Simulation summary

We ran PBEsol on the (001) surface of orthorhombic Sr2SiO4 [Fddd] (9.7 Å film) and found that its ionization energy is 5.81 eV.
When the (10-10) surface of trigonal Na6OTe2 [P-3m1] (17.6 Å film) is calculated with PBEsol, the ionization energy is 4.46 eV.